When the reaction OH(surface) + HCl(g) → Cl(surface) + H2O(g) on hydroxylated rutile SnO2(110), with 4.7 terminal OH and 4.7 bridging OH per nm², after replacing 4.7 OH per nm² by Cl (1.29 nm² cell) is calculated with r²SCAN+rVV10 (remark: not checked against measurements; sensitive to the slab's thickness), the average ΔE of reaction over the coverage range from zero to the present coverage is -0.28 eV and the average ΔE of reaction over the coverage range from 2.3 per nm² to the present coverage is -0.22 eV.
When O interstitial near the amorphous HfO$_{2}$/amorphous InGaZnO$_{4}$ interface (on the a-InGaZnO$_{4}$ side, 1.4 Å from interface 1, bonds: 1 O at charge +2, 1 Ga and 3 Zn at charge -2) is calculated with HSE (remark: one site in one model; the glass itself may hold the carrier; includes a wider rearrangement of the stack; the defect moves or rebonds away from this site; this method missed its lab check), the ε(0/-2) − E$_{VBM}$, a-InGaZnO$_{4}$ is 2.21 eV, the separation between the amorphous InGaZnO$_{4}$ conduction-band edge and the 0/-2 trap level, E$_{C}$ − E$_{t}$ is 0.42 eV, the ε(0/-2) − E$_{VBM}$, a-HfO$_{2}$ is 1.95 eV and the separation between the amorphous HfO$_{2}$ conduction-band edge and the 0/-2 trap level, E$_{C}$ − E$_{t}$ is 3.61 eV.
When non-polar orthorhombic (Pbcn) HfO2 with Y on 6.25% of the cation sites and compensating vacancies on 1.56% of the O sites, with the dopants filling adjacent cation planes in turn, normal to the polar phase's b axis (Hf$_{30}$Y$_{2}$O$_{63}$ periodic cell, no epitaxial constraint, relaxed lattice) is calculated with r²SCAN (remark: not checked against measurements), the energy relative to the polar o-phase (Pca2_1) is 46.1 meV per formula unit.
When an isolated Ga⁰–Rb⁰ atom pair (lowest electronic state found, head-on collision, vs. center-of-mass energy) is calculated with scalar-relativistic MP2 (remark: not checked against measurements), the r$_{min}$ at 1 eV is 2.362 Å, the r$_{min}$ at 3 eV is 2.076 Å, the r$_{min}$ at 10 eV is 1.710 Å, the r$_{min}$ at 30 eV is 1.391 Å, the r$_{min}$ at 100 eV is 1.073 Å and the r$_{min}$ at 300 eV is 0.823 Å.
When an added Ti atom (bonded to 5 O at 2.02 to 2.32 Å and 1 Si at 2.67 Å; at the interface) at Ti on Hf's site (charge -3; spin moment 1 μB; at the interface) in a stack of bilayer of a-HfO$_{2}$ on top of a-SiO$_{2}$ is calculated with HSE (remark: one small model of the interface; includes a wider rearrangement of the stack; atoms move off their sites), the q_Ti (IAO, ground state) is 1.29 e.
We ran transition-state theory on HSE06-D3(BJ)//r²SCAN+rVV10 on Mo(CO)6 adsorbed on a full inhibitor layer of acetylacetone (enol) (bound by Hacac + OH* → C5H7O2* + H2O; 3.6 per nm²) on amorphous Al$_{2}$O$_{3}$ with 7.2 OH per 100 Å² of surface (1.11 nm² surface unit cell) (remark: not checked against measurements; one patch of a glass that a learned potential made; the slab has a lower form; with estimated vibrations) and found that its k$_{B}$ T² d ln k$_{des}$/dT for molecular desorption at 250 °C is 0.39 eV, its decadic logarithm of the molecular desorption rate constant in s⁻¹ at 150 °C is 11.8 and its decadic logarithm of the molecular desorption rate constant in s⁻¹ at 250 °C is 12.7.
When the wet-chemical oxidation of silicon by an aqueous HCl/H$_{2}$O$_{2}$ mixture as modeled at the Si-Si bond of the Si(SiH$_{3}$)$_{2}$(OH)-SiH$_{3}$ cluster (stepwise oxidation by 1 molar preassociated etchant with 3 added explicit waters) is calculated with PBE0-D3(BJ)/SMD//B3LYP-D4 (remark: this method missed its lab check), the free energy of the pre-reaction complex with respect to the isolated reactants at 25 °C is 15.0 kJ mol⁻¹, the ΔG at 25 °C from the separated reactants to the first transition state (Si–O bond formation with hydrogen transfer) is 100.4 kJ mol⁻¹, the free energy ΔG of the reaction intermediate referenced to infinitely separated reactants (adduct, 25 °C) is 93.2 kJ mol⁻¹, the Gibbs free energy of TS2 (Si–O bond formation, Si–Si and O–O bond cleavage, 2 H transfers) relative to the separated reactants at 25 °C is 102.9 kJ mol⁻¹ and the relative Gibbs energy of the post-reaction complex (25 °C, separated reactants as zero) is -488.9 kJ mol⁻¹.
We ran harmonic transition-state theory on optB88-vdW//rev-vdW-DF2 on the splitting of SiH$_{2}$OCH(CH$_{3}$)$_{2}$* into CH$_{3}$CH(CH$_{3}$)O* and SiH$_{2}$* on the C54-TiSi$_{2}$(111) surface with silicon as the outermost layer (remark: the same calculation in rev-vdW-DF2 missed its lab check on barriers) and found that its log10 of the forward rate constant in s⁻¹ at 200 °C is 9.6, its log10 of the forward rate constant in s⁻¹ at 300 °C is 10.2, its log10 of the forward rate constant in s⁻¹ at 400 °C is 10.7 and its base-10 logarithm of the per-site reverse rate constant in s⁻¹ at 300 °C and unit coverages is 11.5.
When AlCl3 adsorbed on GaN(10-10), with one F on each top Ga and one H on each top N (coverage 1.01 per nm², intact) is calculated with rev-vdW-DF2//r²SCAN+rVV10 (remark: not checked against measurements; at best metastable, as a reacted form is lower in r2SCAN+rVV10), the E(adsorbate/surface) − E(surface) − ½E(Al$_{2}$Cl$_{6}$) is -0.76 eV.
We ran LAK on r²SCAN geometries on a Ga atom (bonded to 4 O; 3.12 Å from the defect) at an O vacancy holding two H (charge 0; as two H on metals; the missing O was bonded to 2 In and 1 Ga; nearest metals Ga at 1.9 Å, In at 2.1 Å, In at 2.2 Å, Ga at 3.6 Å and In at 3.7 Å) in a-InGaO (In:Ga = 1:1) (remark: such values missed their lab check; a learned potential made the glass) and found that its ⁷¹Ga NMR quadrupolar coupling parameter C_Q is -5.7 MHz.
When Sn solutes at the symmetric Σ3 (111)[1-10] tilt boundary in bcc Mo (Mo-site substitution, solute areal density 2.91 nm⁻²) is calculated with r²SCAN + Landauer transport (remark: this method missed its lab check on pure metals' clean boundaries; may not be converged), the segregation-induced change in GB specific resistance is 0.186 fΩ m², the RA is 0.972 fΩ m², the mean electron reflection probability is 54.0 % and the area-normalized Landauer conductance is 0.5558 ×10¹⁵ S/m².
We ran LDA on r²SCAN+rVV10 geometries on a shorted capacitor of polar (Pca21) HfO2 (001) between Zr-ended ZrN(111) electrodes (8 cation planes thick, rock-salt ZrN strained to fit the film, abrupt single-domain model, polarization counted from cubic fluorite) (remark: not checked against measurements; the electrode is strained by up to 6.9%) and found that its normal component of the electric field within the film (negative if directed against the polarisation) is -2.2 MV/cm.